First-principles data

Task: estimate the r2SCAN result for Fe3Co3PdNi5 [#25] (under an applied pressure of 16 GPa).
Answer: magnetic moment 1.5 μB/atom

Q: What does LDA give for ordered Cd0.5Zn0.5Pd [#225]?
A: The formation enthalpy is -0.5 eV/atom.

Task: estimate the PET-OMAD-S (machine-learned potential) result for Pb3Hg5Te8 [P3m1].
Answer: average volume per atom 38 Å³/atom

Task: estimate the HSE06 result for LaRuCrSi2 [I-4m2].
Answer: DOS within ~0.2 eV of EF 0.364 states/eV per atom, spin polarisation near the Fermi level -5.96 % and maximum atom-resolved spin moment 3.135 μ_B

Q: What does HSE06 give for Cu2ZnSiS4 [#31] (+0.75% strain applied along the [001] axis)?
A: The photon energy at which the absorption coefficient reaches 10 μm⁻¹ is 4.183 eV, the reflectivity R(λ = 589 nm) is 18.07 %, the RI at 589 nm is 2.479, the k at 589 nm is 0.000, the RI at 193 nm is 2.659 and the k at 193 nm is 1.314.

Task: estimate the LDA result for Au8Al [#12] (remark: doubtful: it includes the strain energy of another functional's geometry).
Answer: formation enthalpy -0.1 eV/atom

Q: What does r2SCAN give for ZrV2C [Cmcm]?
A: The longest C bond length in the first coordination shell is 2.617 angstrom.

Task: estimate the SevenNet-0 (machine-learned potential) result for Ca2Sc2O5 [#123].
Answer: formation enthalpy -3.1 eV/atom

Q: What does PET-OMat-S (machine-learned potential) give for Cr4Zn2CN [P-3m1]?
A: The bulk modulus is 138 GPa.

Task: estimate the r2SCAN result for CsCl-type IrAl (uniaxial strain ∥ [110]: +3%, transverse dimensions constant) (remark: doubtful).
Answer: DOS within ~0.2 eV of EF 0.331 states/eV per atom and mean magnitude of the group velocity on the Fermi surface 3.966 10⁵ m/s

Q: What does BEEF-vdW give for Ca2IrO4 [I4/mmm]?
A: The bulk modulus is 141 GPa.

Task: estimate the HSE06 result for Zr2TiGe6 [#21].
Answer: DOS within ~0.2 eV of EF 0.347 states/eV per atom